DFT results

MnMgS$_2$ (P$\bar{4}$m2) was studied in TPSS, where its max. atomic spin moment m$_s$ equals 4.182 μ_B. Mn$_6$HfSi$_6$ (P6/mmm) was studied in PBE, where its max. atomic spin moment m$_s$ equals 1.800 μ_B. WVSe2Te2 (P-6m2) (spins ferromagnetic) was studied in LDA, where its max. atomic spin moment m$_s$ equals 0.902 μ_B. Within PBE, V$_3$Ta$_2$Ge (P6$_3$/mmc) is found to have a max. atomic spin moment m$_s$ of 0.000 μ_B. MnGeS$_2$ (C2/m) (-1.5% biaxial strain in the (001) plane) was studied in r²SCAN, where its max. atomic spin moment m$_s$ equals 4.342 μ_B. RuTaO$_4$ (P2$_1$/c) was studied in PBE, where its max. atomic spin moment m$_s$ equals 0.755 μ_B. Within r²SCAN, TiNaSSe (Pmm2) (+3% biaxial strain in the (001) plane) is found to have a max. atomic spin moment m$_s$ of 0.926 μ_B. Within PBE, SmTe (P6$_3$/mmc) (started as wurtzite) is found to have a max. atomic spin moment m$_s$ of 5.773 μ_B. Within LDA, MgCr2S4 (Fd-3m) is found to have a max. atomic spin moment m$_s$ of 2.972 μ_B. A nanosheet of FeTe (on the lattice of FeSe) was studied in PBE, where its max. atomic spin moment m$_s$ equals 1.912 μ_B. CrK$_3$O$_3$ (I$\bar{4}$3m) was studied in r²SCAN, where its max. atomic spin moment m$_s$ equals 2.710 μ_B. Within WC+U, FeY$_2$NaO$_6$ (R$\bar{3}$) (+3% uniaxial strain along [0001]) is found to have a max. atomic spin moment m$_s$ of 2.951 μ_B.